Q: What does PBEsol (partly with r2SCAN force constants) + T-matrix and Boltzmann transport give for substitutional ruthenium (Ru_C) in cubic diamond (C) (1 × 10²⁰ neutral defects per cubic centimeter) (remark: the same calculation in r2SCAN missed its lab check; from a small supercell, whose images affect the defect strongly)?
A: The phonon thermal conductivity degradation (T = 300 K) is 77 % and the 1/κ_defective − 1/κ_pristine at 300 K is 1.4 m K/kW.

Task: estimate the r2SCAN + T-matrix and Boltzmann transport result for beryllium on the carbon site (Be_C) in zinc-blende SiC (charge state 0, 2 unpaired spins, defect concentration 1e20 cm⁻³) (remark: this method missed its lab check; leaves out scattering by the defect's spin or reorientation; may not be converged in the phonon mesh).
Answer: phonon thermal conductivity degradation (T = 300 K) 65 % and 1/κ_defective − 1/κ_pristine at 300 K 3.7 m K/kW

Task: estimate the HSE06 (partly with r2SCAN force constants) + T-matrix and Boltzmann transport result for the oxygen monovacancy (V_O) in ZnInGaO4 (R3m, #160) (1 × 10²⁰ cm⁻³ defects of charge +2 on oxygen sites surrounded by 1 Ga and 3 In, ordered structural model, phonon scattering by carriers ignored, mean over crystal directions) (remark: the same calculation in r2SCAN missed its lab check on dopants that give free carriers; the defect's scattering is probably a little low; the real, disordered material conducts heat much less well; probably a little high, from the phonon mesh; a lower structure may have been missed; this charge state may not be the stable one).
Answer: phonon thermal conductivity degradation (T = 300 K) 16 % and 1/κ_defective − 1/κ_pristine at 300 K 7.3 m K/kW

Task: estimate the PBEsol (partly with r2SCAN force constants) + T-matrix and Boltzmann transport result for interstitial H in zinc-blende InP (F-43m) (charge +1, no free-carrier scattering, 1e20 defects/cm³) (remark: the same calculation in r2SCAN missed its lab check on dopants that give free carriers; the defect's scattering is probably a little low; rough, as an atom is too loosely held to be harmonic).
Answer: phonon thermal conductivity degradation (T = 300 K) 67 % and 1/κ_defective − 1/κ_pristine at 300 K 39 m K/kW

Task: estimate the HSE06 (partly with r2SCAN force constants) + T-matrix and Boltzmann transport result for germanium on the aluminum site (Ge_Al) in corundum (Al2O3) (q = -1, defect density 1×10²⁰ cm⁻³, without phonon-carrier scattering, orientational average) (remark: the same calculation in r2SCAN missed its lab check on dopants that give free carriers; the defect's scattering is probably a little low).
Answer: phonon thermal conductivity degradation (T = 300 K) 27 % and 1/κ_defective − 1/κ_pristine at 300 K 10 m K/kW

Q: What does r2SCAN + T-matrix and Boltzmann transport give for Be on Ga's site in zinc-blende GaAs (F-43m) (charge -1, no free-carrier scattering, 1e20 defects/cm³) (remark: this method missed its lab check on dopants that give free carriers; the defect's scattering is probably a little low)?
A: The phonon thermal conductivity degradation (T = 300 K) is 22 % and the 1/κ_defective − 1/κ_pristine at 300 K is 6.8 m K/kW.